According to DD-r²SCAN, a complex of Bi at a substitutional site and interstitial Si in Si (M_tot = 0 μ_B at q = +1, M_tot = 1 μ_B at q = 0, metastable state at q = 0) has a mass-weighted displacement ΔQ between charge states +1 and 0 of 1.37 amu^½ Å and a largest shift in atomic position between the relaxed +1 and 0 charge states of 0.10 Å.
At the HISS level, substitutional B on the C site in 3C-SiC (spin magnetic moments of 2 and 1 μB in charge states +1 and 0, respectively) shows a mass-weighted displacement ΔQ between charge states +1 and 0 of 0.89 amu^½ Å and a largest shift in atomic position between the relaxed +1 and 0 charge states of 0.10 Å.
According to DD-r²SCAN, substitutional Na on the Al site in AlN (spin magnetic moments of 2 and 3 μB in charge states +2 and +1, respectively) (remark: the spin is unsure; may be a broken-symmetry spin state) has a mass-weighted displacement ΔQ between charge states +2 and +1 of 1.12 amu^½ Å and a largest shift in atomic position between the relaxed +2 and +1 charge states of 0.12 Å.
According to DD-r²SCAN, a complex of substitutional Ga on the Al site and H in an interstitial position in α-Al2O3 (space group R-3c) (M_tot = 0 μ_B at q = +1, M_tot = 1 μ_B at q = 0, metastable state at q = +1) (remark: one charge is never the lowest (negative U)) has a mass-weighted displacement ΔQ between charge states +1 and 0 of 2.20 amu^½ Å and a largest shift in atomic position between the relaxed +1 and 0 charge states of 1.03 Å.
At the HISS level, a complex of substitutional Ti on the Hf site and N in an interstitial position in monoclinic HfO2 (space group P2_1/c) (spin magnetic moments of 1 and 0 μB in charge states +2 and +1, respectively) shows a mass-weighted displacement ΔQ between charge states +2 and +1 of 3.42 amu^½ Å and a largest shift in atomic position between the relaxed +2 and +1 charge states of 0.52 Å.